Calculated properties

formula & space group & system & theory & remark & result \\
\hline
ScInN2 & Pmmn & - & PBE & - & electron effective mass 0.24 m_e \\
phosgenite-type Pb$_2$CO$_3$Br$_2$ & - & substitutional Cl on the Br site (ClBr) (13-fold site), 1 of 8 replaced & PBEsol & - & substitution energy -0.18 eV \\
Hf1 S6 Zr2 & P$\bar{3}$m1, No. 164 & neutral Zr-on-Hf antisite (ZrHf), 36-atom host supercell & PBEsol & - & mean outward shift of the defect site's first shell of neighbours 0.010 Å; largest shift of a host atom 0.016 Å \\
Cd4Se3Te & P3m1 & neutral Se vacancy (site 1 of 3), 32-atom cell & HSE06@PBE & - & theoretical widest gap near the Fermi level 1.136 eV; theoretical gap between filled and empty levels 1.136 eV \\
C1 Sn1(001) & Pnnm, No. 58 & film 3.5 angstroms in thickness & PBEsol & - & mean distance to the nearest neighbour 1.754 Å; distance between the film's outermost nuclei 2.749 Å; shortest distance between two atoms 1.309 Å \\
B2 PdCu & Pm-3m & (110) surface, 10.5 Å film & PBEsol & - & surface energy 1.76 J/m2 \\
Ge1 Sb2 Se1 Te3 & R3m, No. 160 & atomically thin sheet, 2-layer stack & HSE06 & doubtful: the k-points may have missed a band edge, or a crossing of bands & ionization potential 5.37 eV \\
zincblende GaAs & F$\bar{4}$3m, No. 216 & substitutional Si on the As site (SiAs), 1 of 16 replaced & PET-OMat-S (machine-learned potential) & - & substitution energy 1.03 eV \\
IrNi2Cu & Pmmm & (110) surface, 8.5 Å film & MACE-MPA-0 (machine-learned potential) & - & surface energy 1.80 J/m2 \\
C2 K2 Pt1 & P$\bar{3}$m1, No. 164 & substitutional Au on the Pt site (AuPt), 16.7% Au doping, +2% biaxial strain in the (0001) plane & PBE & - & lattice constant a 5.292 Å; lattice constant c 5.234 Å; mean distance from the doped site to its 2 nearest neighbours 1.992 Å; change in volume per atom 0.339 % \\
GeSi2N4 & P21/m & (010) surface, 6.0 Å film & PBE & - & electron affinity 4.60 eV \\
H3 Lu1 O3 & P6$_3$, No. 173 & substitutional Sr on the Lu site (SrLu), 1 of 4 replaced & PBEsol & - & lattice constant a 6.229 Å; lattice constant c 3.500 Å; mean distance from the doped site to its 15 nearest neighbours 2.634 Å; change in volume per atom 5.085 % \\
β-ThNi$_2$P$_2$ & - & - & r2SCAN & - & volume 15.1 Å³/atom \\
Hf1 O3 Sn1 & R$\bar{3}$, No. 148 & atomically thin sheet, 2-layer stack & rev-vdW-DF2 & - & hole mass (harmonic mean over directions) 0.815 m_e \\
AgCu & P4/nmm & (110) surface, 5.9 Å film & r2SCAN & - & mean distance to the nearest neighbour 2.529 Å; distance between the film's outermost nuclei 4.162 Å; shortest distance between two atoms 2.398 Å \\
Al1 Ga1 P1 Sb1 & R3m, No. 160 & neutral Sb-on-Al antisite (SbAl), 28-atom supercell, referenced to the pure elements & PBEsol & - & formation energy 2.00 eV \\
Al6 Cu1 Ru2(100) & C2/m, No. 12 & film 8.4 angstroms in thickness & r2SCAN & - & mean distance to the nearest neighbour 2.552 Å; distance between the film's outermost nuclei 6.963 Å; shortest distance between two atoms 2.486 Å \\
Ag1 Bi1 P2 Se6 & R$\bar{3}$, No. 148 & atomically thin sheet, 3-layer stack & PBE+D3(BJ) & doubtful & electron affinity 4.27 eV \\
Ca12 Ge3 O4 Si1 & Pmm2, No. 25 & - & PBE+D3(BJ) & - & volume 20.9 Å³/atom \\
Hf1 Mo2 O8 Ti1 & P2/m, No. 10 & - & PBEsol & - & theoretical band gap 0.00 eV \\
AlBN2 & P3m1 & (11-20) surface, 5.7 Å film & HSE06 & - & theoretical band gap 3.52 eV \\
L12 PtNi$_3$(111) & - & film 4.2 angstroms in thickness & PBEsol & - & density of states within about 0.2 eV of the Fermi level 1.747 states/eV per atom; spin polarisation near the Fermi level -77.93 %; largest spin moment on one atom 0.753 μB \\
alpha-SnO & P4/nmm & - & LDA & - & density of states within about 0.2 eV of the Fermi level 0.058 states/eV per atom \\
SnGeSb4Se8 & - & Si substituting for Sb (site 3 of 4) in a sheet, 25% Si & rSCAN & doubtful & work function 5.37 eV \\
In2 Li1 Ru1(110) & Fm$\bar{3}$m, No. 225 & film 9.1 angstroms in thickness & PBEsol & - & density of states within about 0.2 eV of the Fermi level 0.467 states/eV per atom \\
Al2 Cu1 Ni1(110) & P4/mmm, No. 123 & film 6.2 angstroms in thickness & PBEsol & - & work function 4.72 eV \\
ordered W$_{0.25}$Mo$_{0.75}$S$_2$ & Cm, No. 8 & atomically thin sheet, 1-layer & r²SCAN+D3(BJ) & - & ionization potential 6.07 eV \\
HfSn2Se6 & C2/m & sheet, 1 layer & PBE+D3(BJ) & - & theoretical band gap 0.33 eV \\
AuAl & Pnma & (001) surface, 9.4 Å film & PBEsol & - & work function 4.34 eV \\
Au5 Li2(100) & C2/m, No. 12 & film 4.7 angstroms in thickness & PBE & doubtful: it includes the strain energy of another functional's geometry & surface energy 0.67 J/m2 \\
ordered MgS$_{0.25}$Te$_{0.75}$ & P3m1, No. 156 & neutral Mg vacancy (VMg) (site 2 of 4), 32-atom host supercell & PBE & doubtful: the moment doesn't fit the electron count, so bands are partly filled on this k-mesh & net spin moment of the cell 0.606 μB; largest spin moment on one atom 0.111 μB \\
Ni2 S2 Tl1(100) & I4/mmm, No. 139 & film 3.7 angstroms in thickness & LDA & - & work function 4.76 eV \\